Calculated properties

At the ωB97M-V//ωB97X-D3(BJ) level, the gas-phase dissociation Mg(CF3)Cl → MgCl + CF3 (remark: not checked against measurements) shows a dissociation energy at 0 K of 2.91 eV.
According to B2GP-PLYP-D3(BJ)//ωB97X-D3(BJ), the gas-phase dissociation TiCp2Me → TiCpMe + Cp (remark: not checked against measurements) has a dissociation energy at 0 K of 4.12 eV.